Computed values

Task: estimate the r2SCAN result for Cr$_2$Sc$_2$Ge$_2$C (I4/mmm, no. 139).
Answer: EFG tensor eigenvalue V$_{zz}$ for C -0.53 ×10²¹ V/m² and quadrupole asymmetry parameter for carbon 0.45

Task: estimate the r2SCAN result for Ag$_4$LaCa (Imm2, no. 44).
Answer: magnitude of C$_Q$(La) 16.9 MHz and highest nuclear quadrupole resonance frequency of lanthanum 3.58 MHz

Q: What does r2SCAN give for Ga$_3$NiYGe (I4mm, no. 107)?
A: The interband contribution to ε$_2$ at 0.5 eV is 78, the interband contribution to ε$_2$ at 0.75 eV is 44, the interband contribution to ε$_2$ at 1 eV is 29, the interband contribution to ε$_2$ at 1.25 eV is 28, the interband contribution to ε$_2$ at 1.5 eV is 28 and the interband contribution to ε$_2$ at 2 eV is 32.

Q: What does r²SCAN+U+rVV10 give for Sn$_3$MnBr$_8$ (R$\bar{3}$m, no. 166)?
A: The ΔH$_f$ is -0.89 eV per atom.

Q: What does r2SCAN give for BaSn2IF5 (Pmma)?
A: The ΔH$_f$ is -2.73 eV per atom.

Q: What does HSE06 give for UPb$_2$AgS$_5$ (Cmc2$_1$, no. 36)?
A: The calculated smallest direct gap is 1.64 eV.

Q: What does r²SCAN shifted to the HSE06 gap give for TaCa$_3$As$_3$O (Pnma, no. 62)?
A: The calculated energy difference ΔE (absorption onset minus band gap) is 0.11 eV, the photon energy at which the direct absorption coefficient reaches 10 μm⁻¹ is 2.28 eV, the coefficient of direct absorption for 589 nm light is 2.2 per μm and the ideal solar conversion efficiency of a 0.5 micron thick PV cell without phonon-assisted absorption is 21.3 %.

Q: What does r2SCAN give for RbGdO2 (R-3m)?
A: The in-plane (ab) hole effective mass is 3.2 m_0 and the hole effective mass along [001] is 19 m_0.

Q: What does r2SCAN give for NbFePd14 (P4/mmm)?
A: The N(E$_F$) is 0.86 per eV per atom.

Q: What does r2SCAN give for Pd$_7$Ba$_3$B$_2$ (R$\bar{3}$m, no. 166)?
A: The real relative permittivity (n² − k²) at 633 nm is 3.7 and the ε$_2$ at 633 nm is 15.

Task: estimate the r2SCAN result for Y7S8 (Fm-3m).
Answer: Y-4d N(E$_F$) per eV per Y atom 0.56 and S-3p N(E$_F$) per eV per S atom 0.060

Task: estimate the r²SCAN+rVV10 result for C$_{14}$H$_{10}$N$_2$Se (C2/c, no. 15).
Answer: density-of-states mass of conduction electrons 11 m_0, effective density of states for electrons at T = 300 K 9.3e+20 cm^-3, energy separation between the two lowest conduction bands 0.00 eV, m$_h$* 6.6 m_0, density-of-states mass m$_d$* for holes 7.3 m_0 and valence band effective density of states N$_v$ at 300 K 4.9e+20 cm^-3

Q: What does r2SCAN give for In$_3$Zr$_2$Hf$_3$ (Pmmm, no. 47)?
A: The EFG tensor eigenvalue V$_{zz}$ for Zr is -4.19 ×10²¹ V/m², the quadrupole asymmetry parameter for zirconium is 0.20, the magnitude of C$_Q$(Zr) is 17.8 MHz and the highest nuclear quadrupole resonance frequency of zirconium is 5.31 MHz.

Q: What does r²SCAN+rVV10 give for AuZnKTe$_2$ (Cmme, no. 67)?
A: The EFG tensor eigenvalue V$_{zz}$ for K is 1.27 ×10²¹ V/m², the quadrupole asymmetry parameter for potassium is 0.54, the magnitude of C$_Q$(K) is 1.85 MHz, the highest nuclear quadrupole resonance frequency of potassium is 0.968 MHz, the EFG tensor eigenvalue V$_{zz}$ for Zn is -1.05 ×10²¹ V/m² and the quadrupole asymmetry parameter for zinc is 0.22.

Task: estimate the r2SCAN result for ordered IrGa$_{0.5}$Al$_{0.5}$ (P4/mmm, no. 123).
Answer: EFG tensor eigenvalue V$_{zz}$ for Ga -0.66 ×10²¹ V/m², quadrupole asymmetry parameter for gallium 0.00, magnitude of C$_Q$(Ga) 2.71 MHz, highest nuclear quadrupole resonance frequency of gallium 1.36 MHz, EFG tensor eigenvalue V$_{zz}$ for Al 0.24 ×10²¹ V/m² and quadrupole asymmetry parameter for aluminum 0.00

Task: estimate the r2SCAN result for SnMoV$_4$ (Cmmm, no. 65).
Answer: V-3d N(E$_F$) per eV per V atom 0.94, Mo-4d N(E$_F$) per eV per Mo atom 0.46, Sn-5s N(E$_F$) per eV per Sn atom 0.042 and Sn-5p N(E$_F$) per eV per Sn atom 0.14